Simulation summary

tetragonal AlIn3Ti4 (P4/mmm, #123) was studied in DFT (r2SCAN), where its mean Bader effective charge QB of Ti equals 0.82 e, its mean Bader effective charge QB of In equals -0.83 e and its mean Bader effective charge QB of Al equals -0.79 e.
K2Pu2SnS6 (C2/m) was studied in r²SCAN+rVV10, where its size of the spin moment per plutonium atom with spin-orbit interaction included equals 4.52 μ_B and its total spin magnetization with SOC equals 9.71 μB per formula unit.
Within DFT (r2SCAN), tetragonal Bi2EuO4Cl (P4/mmm, #123) is found to have a highest spin moment in any atom-centred sphere of 6.00 μ_B.
Within hybrid DFT (HSE06), Li3YSc2Te6 (C2/m) is found to have a computed minimum direct energy gap of 2.07 eV, a computed SOC-corrected band gap of 1.01 eV and a computed Eg^dir (with SOC) of 1.93 eV.
Ce(CO3)2 (I-42d) was studied in DFT (r2SCAN), where its mean Bader effective charge QB of Ce equals 2.58 e, its mean Bader effective charge QB of C equals 2.42 e and its mean Bader effective charge QB of O equals -1.24 e.
monoclinic WCrO4 (P2_1/c, #14) was studied in hybrid DFT (HSE06), where its computed VBM–CBM gap equals 0.00 eV.
Within r²SCAN+SOC, KH3Se2O8 (P21/c) is found to have a SOC-induced valence-band spin splitting of 0.00 meV, a linear spin-splitting coefficient for holes of 0.00 eV Å, a spin splitting of the conduction band of 0.00 meV and a k-linear conduction-band spin-splitting coefficient of 0.00 eV Å.
Within DFT (r2SCAN), Ca2Ag4F9 (C2/c) is found to have an Ag 4d PDOS per atom integrated over occupied states of 9.8, an Ag 4d-band center vs. EF (occupied states) of -1.69 eV, a F 2p PDOS per atom integrated over occupied states of 5.7 and a F 2p-band center vs. EF (occupied states) of -3.85 eV.
Within DFT (r2SCAN), trigonal BaSiTeO6 (P-31c, #163) is found to have a conduction-band density-of-states effective mass of 0.61 m0, an effective density of states for electrons at T = 300 K of 1.2e+19 per cm³, an energy of the next conduction band above the lowest one of 0.24 eV, an effective hole mass of 5.7 m0, a mdh* of 18 m0 and an effective density of states in the valence band at 300 K of 1.9e+21 per cm³.
orthorhombic Y3Ge2S (Immm, #71) was studied in DFT (r2SCAN), where its average Bader volume per Y atom equals 16.0 Å^3, its average Bader volume per Ge atom equals 33.8 Å^3 and its average Bader volume per S atom equals 28.5 Å^3.
monoclinic Ge2SiF8 (C2/m, #12) was studied in r²SCAN+rVV10, where its energy above the ground-state hull equals 30 meV/atom, its E_coh equals 4.55 eV/atom and its density ρ equals 3.67 g/cm3.
Ni2Pd3Zn (Cmmm) was studied in DFT (r2SCAN), where its resistivity–mean free path product along the worst axis equals 17.0 ×10⁻¹⁶ Ω m² and its current spin polarization equals 58 %.
Within DFT (r2SCAN), cubic InFe4Sb12 (Im-3, #204) is found to have a mean Bader effective charge QB of Fe of 0.08 e, a mean Bader effective charge QB of In of 0.45 e and a mean Bader effective charge QB of Sb of -0.06 e.
Within DFT (r2SCAN), orthorhombic HgPb2BaF8 (Pmmm, #47) is found to have a me* along a of 0.74 m0, an effective mass of electrons along the crystallographic b axis of 0.93 m0 and an electron m* (∥ c) of 1.2 m0.
Cs2Ag3CeF12 (C2) was studied in r²SCAN shifted to the HSE06 gap, where its refractive index n (λ → ∞) equals 1.71, its ε_inf equals 2.92, its refractive index at 589 nm equals 1.87, its long-wavelength birefringence equals 0.330, its Δn(589 nm) equals 0.544 and its energy at which direct absorption first reaches 1 per micrometre equals 2.66 eV.
monoclinic PaScTe4 (P2/m, #10) was studied in r²SCAN+rVV10, where its computed VBM–CBM gap equals 0.87 eV.
tetragonal Pd2Mg2La (I4/mmm, #139) was studied in DFT (r2SCAN), where its first-neighbor distance r(Mg–Pd) equals 2.71 angstrom and its first-neighbor distance r(La–Pd) equals 3.25 angstrom.
Within r²SCAN+U, rhombohedral SrFe2O7B2 (R32, #155) is found to have a magnetic moment of 0.00 μB/atom.
Within DFT (r2SCAN), orthorhombic PtPd2B (Pmmn, #59) is found to have a resistivity–mean free path product along the worst axis of 14.9 ×10⁻¹⁶ Ω m².
Within r²SCAN+rVV10, trigonal Pu2LiBr6 (P-31m, #162) is found to have an electric field gradient (EFG) Vzz at lithium nuclei of 0.00 ×10²¹ V/m², an electric field gradient (EFG) Vzz at bromine nuclei of -4.02 ×10²¹ V/m², a η of the EFG at Br of 0.10, an absolute value of the nuclear quadrupole coupling constant of bromine of 30.0 MHz and a highest Br NQR frequency of 15.0 MHz.
cubic SnCu4Sc (F-43m, #216) was studied in DFT (r2SCAN), where its optical reflectivity R at 450 nm equals 62 %, its optical reflectivity R at 550 nm equals 69 %, its optical reflectivity R at 633 nm equals 74 % and its optical reflectivity R at 650 nm equals 75 %.
Within DFT (r2SCAN), Ta3Fe4Ga (R-3m) is found to have a first-neighbor distance r(Ta–Fe) of 2.56 angstrom and a first-neighbor distance r(Fe–Ga) of 2.62 angstrom.
Within DFT (r2SCAN), tetragonal GaLa4Ge2 (I-42d, #122) is found to have a Drude plasma frequency of 1.67 eV, an rms electron group velocity at EF of 1.75 ×10⁵ m/s, a ρ0λ product of 34.5 ×10⁻¹⁶ Ω m², a minimum plasma frequency of 1.62 eV, a maximum plasma energy ħω_p of 1.70 eV and a figure of merit ρλ along the optimal transport axis of 32.9 ×10⁻¹⁶ Ω m².
Within DFT (r2SCAN), tetragonal PtMn4Ti5 (P4/mmm, #123) is found to have an elastic shear modulus of 75.9 GPa, an E-modulus of 190 GPa, a Poisson coefficient of 0.25, a density ρ of 7.82 g/cm3, a modulus of hydrostatic compression of 127 GPa and a Ranganathan–Ostoja-Starzewski anisotropy index of 0.17.
C12H8O3S (P-1) was studied in r²SCAN+rVV10, where its stiffness matrix element C24 equals 1.0 GPa, its stiffness matrix element C25 equals -0.1 GPa, its stiffness matrix element C26 equals -4.8 GPa, its stiffness matrix element C34 equals -0.9 GPa, its stiffness matrix element C35 equals -0.9 GPa and its stiffness matrix element C36 equals 0.1 GPa.
Within r²SCAN+rVV10, monoclinic NaSbBr4 (C2, #5) is found to have an atomic volume of 31.7 Å³ per atom.
UPtIn (P-62m) was studied in DFT (r2SCAN), where its computed SOC-corrected band gap equals 0.00 eV.
Within DFT (r2SCAN), orthorhombic Ir2FeLa2 (Immm, #71) is found to have an atomic volume of 21.9 Å³ per atom.
Within DFT (r2SCAN), V4AuSnC2 (P-6m2) is found to have a resistivity–mean free path product along the worst axis of 39.4 ×10⁻¹⁶ Ω m².
Within r²SCAN shifted to the HSE06 gap, monoclinic AlSc2Na3O6 (C2/m, #12) is found to have an energy at which direct absorption first reaches 1 per micrometre of 6.51 eV, a computed absorption threshold measured from the band-gap energy of 0.38 eV, an energy at which direct absorption first reaches 10 per micrometre of 6.75 eV, a direct absorption coefficient at 589 nm of 0.00 per μm and an ideal solar cell efficiency for a 0.5 μm thick absorber with direct absorption only of 0.0 %.
Within DFT (r2SCAN), monoclinic InAu2RhBa8 (P2/m, #10) is found to have a resistivity–mean free path product along the worst axis of 52.5 ×10⁻¹⁶ Ω m².
Nb2RuAl3 (P63/mmc) was studied in DFT (r2SCAN), where its unscreened Drude plasma energy equals 3.40 eV, its smallest principal Drude plasma energy ħω_p equals 3.24 eV, its lowest plasmon energy equals 19.73 eV, its plasmonic quality factor −ε1/ε2 at 633 nm equals 0.02, its fraction of incident sunlight absorbed by an opaque specimen equals 41 % and its fraction of daylight transmitted by a 10-nm-thick film equals 22 %.